{"formula": "YScF6", "sg": "P-1", "xc": "DFT (r2SCAN)", "volumetric mass density [g/cm^3]": 4.24, "cohesive energy [eV/atom]": 5.99}
{"formula": "Na2CdPb", "sg": "F-43m, #216", "xc": "DFT-PBE", "volumetric mass density [g/cm^3]": 5.74, "E_hull (compound itself excluded from the hull) [meV per atom]": -9, "cohesive energy [eV/atom]": 1.62, "N(EF) [per eV per atom]": 0.21}
{"formula": "BaPd(IO3)4", "sg": "P1, #1", "xc": "DFT (r2SCAN)", "volumetric mass density [g/cm^3]": 5.15, "E_hull (compound itself excluded from the hull) [meV per atom]": -6, "cohesive energy [eV/atom]": 3.24}
{"formula": "LaTiTaO6", "sg": "P-31c, #163", "xc": "DFT (r2SCAN)", "volumetric mass density [g/cm^3]": 6.33, "E_hull (compound itself excluded from the hull) [meV per atom]": 21, "cohesive energy [eV/atom]": 7.19}